Task: estimate the PBEsol ΔSCF on HSE06 geometries result for an O atom (bonded to 3 Al at 1.75 to 2.00 Å; 2.4 Å from the defect's centre; 3.0 Å into the amorphous Al2O3 from the interface) at an O vacancy with added 2 H (charge +4; 1.4 Å into the amorphous Al2O3 from the interface) in a stack of amorphous Al2O3 on amorphous SiO2 (remark: atoms' shifts narrowly missed their lab check; one small model of the interface; includes a wider rearrangement of the stack; an unsure alignment; the passivant doesn't stay bonded at the defect).
Answer: O 1s binding energy shift relative to the average inside the defect-free amorphous Al2O3 1.68 eV, initial-state component of the O 1s binding-energy shift, referenced to the average peak position inside the pristine a-Al2O3 1.81 eV and final-state term in ΔE_B(O 1s), taking the interior mean of the defect-free amorphous Al2O3 as zero -0.13 eV

Q: What does DFT-HSE06 give for a divacancy (V2) (V(Ge)–V(Ge)) in Ge (germanium) (total magnetic moment 2 μB for q = -2 and 1 μB for q = -3) (remark: the spin is unsure; a lower electronic state was found; less sure for a partly filled level; such values missed their lab check)?
A: The emission FWHM at 0 K for electron capture in charge state -2 is 0.05 eV and the PL FWHM (0 K, hole capture, initial charge -3) is 0.05 eV.

Q: What does ωB97M-V/SMD//B3LYP-D4 give for the first transition state in the aqueous cleavage of the Si-O bond of Si(OH)2F-OSiH3 (a cluster model of SiO2) by OH⁻ (6 further explicit waters, etchant at 1 mol/L, associative path; at this point: Si-O forms)?
A: The WBI of the Si–O bond to the leaving group is 0.67, the IAO atomic charge at the Si centre is 1.89 e, the IAO charge on the leaving O is -1.03 e and the Si-O Wiberg bond order (forming bond) is 0.24.

Task: estimate the RPBE//rev-vdW-DF2 result for the dissociation of adsorbed Ni(NO) into adsorbed Ni and adsorbed NO on the Al-terminated NiAl(100) surface (remark: this method puts whole depositions too far uphill).
Answer: energy of reaction with all species adsorbed separately -0.89 eV

Q: What does HSE06 ΔSCF give for a Si atom (bonded to 2 Si at 2.33 to 2.36 Å and 2 Ge at 2.39 to 2.43 Å; 3.9 Å from the defect's centre; 4.9 Å into the Si0.5Ge0.5 from the interface) at a Si vacancy (charge -1; spin moment 1 μB; 7.7 Å into the Si0.5Ge0.5 from the interface) in a stack of heteroepitaxial Si0.5Ge0.5 on Si(001) constrained to the substrate's in-plane lattice constant (remark: atoms' shifts narrowly missed their lab check; one small model of the interface; the mean of any spin-split line; the frozen core made Si's shifts 12% too large in test molecules)?
A: The Si 2p chemical shift relative to the same atom in the absence of the defect is -0.37 eV.

Q: What does rev-vdW-DF2 give for a single hydrogen atom substituted into the copper lattice 5.4 Å beneath the (100) face (including vacancy formation, with H sitting at the side of the vacancy) (remark: this method missed its lab check on pure metals)?
A: The replacement energy of Cu by H, with ½ H2(g) as the H source and solid Cu as the Cu reservoir is 1.28 eV.

Task: estimate the PBEsol on HSE06 geometries result for Sc on Al's site in alpha-Al2O3 [R-3c] (charge +1, spin 1/2, about C1 symmetry, nucleus: Al with 5 O at 1.78 to 1.97 Å, 2.4 Å from the atom with the most spin) (remark: the isotropic part lacks core polarization).
Answer: isotropic component of the aluminum-27 hyperfine interaction -6.04 MHz and ²⁷Al dipolar hyperfine coupling b (A_∥ = a_iso + 2b) 0.66 MHz

Task: estimate the DFT-r2SCAN result for P on Si's site near Si on Rh's site in RhSi (rhodium monosilicide) [Pnma].
Answer: Ω_rel (supercell size: 192 sites) 1.8 Å3, nearest defect atom–Rh distance 2.39 Å and Bader net charge of the phosphorus atom forming the defect -0.23 e

Q: What does ωB97X-D3(BJ) give for the gas-phase complex formed between RuCl4 and (CH3)3CNH2 before protolysis releases HCl and leaves Ru((CH3)3CNH)Cl3 (in the singlet electronic state) (remark: a ground state's spin is unsure; spin-contaminated)?
A: The molar entropy at 298 K and 1 bar referenced to the isolated reactants is -170.9 J/(mol K).

Task: estimate the r²SCAN-D4//ωB97X-D3(BJ) result for the gas-phase dissociative electron attachment e⁻ + YCl3(py) → YCl2(py) + Cl⁻ (py: pyridine) (remark: not checked against measurements).
Answer: thermochemical onset at 0 K 1.58 eV

Q: What does DD-r²SCAN give for the Si–Ti complex (Si(Hf)–Ti(Hf)) in monoclinic hafnium dioxide (most stable geometry for each charge state) (remark: the spin is unsure; not checked against measurements)?
A: The relaxation volume at charge -2, Fermi level at the top of the valence band is 5.5 Å3, the relaxation volume in charge state -2 with the Fermi level at the conduction band minimum is 3.0 Å3, the rate of change of the formation energy with equibiaxial tensile strain in (001), charge -2, Fermi level at the top of the valence band is -31 meV/% and the first derivative of the defect formation energy with respect to tensile strain, [100] uniaxial stress, q = -2, Fermi level pinned at the top of the valence band is -134 meV/%.

Task: estimate the LAK on r²SCAN geometries result for an O atom (bonded to 4 Zn; 3.14 Å from the defect) at an O vacancy holding two H (charge 0; as two H on metals; the missing O was bonded to 1 Ga and 3 Zn; nearest metals Ga at 1.8 Å, Zn at 2.0 Å, Zn at 2.7 Å, Zn at 2.8 Å and Zn at 3.1 Å) in amorphous Ga-Zn oxide (Ga:Zn = 1:5) (remark: such values missed their lab check; a learned potential made the glass).
Answer: ¹⁷O QCC (C_Q) 1.45 MHz

Q: What does DFT-PBEsol give for Mg at the symmetric [1-100] tilt grain boundary with (11-22) boundary plane in hcp Ru (solute coverage of one atom per 0.95 nm²) (remark: the same calculation in r2SCAN missed its lab check)?
A: The solute binding energy at the most stable site relative to a substitutional site in bulk Ru, negative if bound is -0.50 eV.

Task: estimate the r²SCAN+rVV10 result for SnS2 (tin(IV) sulfide) [P-3m1] (1T phase, [0001] uniaxial tensile loading, remaining stresses relaxed to zero).
Answer: volume change at 10% tensile strain 9.3 %, volume change at 11.2% tensile strain 10.5 %, volume change at 12.5% tensile strain 11.8 %, volume change at 15% tensile strain 14.3 % and volume change at 17.5% tensile strain 16.8 %

Q: What does r²SCAN on a learned potential's geometries give for an added hydrogen atom in amorphous Ta50Si20N30 (mean of the model structures) (remark: a learned potential made the glass)?
A: The mean hop length along the easiest endless path is 1.7 Å.

Task: estimate the optB88-vdW//rev-vdW-DF2 result for the reaction Ni(EtCp)2(g) + 28 N2O(g) → Ni(s) + 14 CO2(g) + 9 H2(g) + 28 N2(g) (remark: this method missed its lab check, putting depositions too far uphill).
Answer: electronic energy of reaction -65.77 eV, reaction free energy at 200 °C with each gas at 1 bar -83.11 eV, reaction free energy at 300 °C with each gas at 1 bar -86.14 eV and reaction free energy at 400 °C with each gas at 1 bar -89.23 eV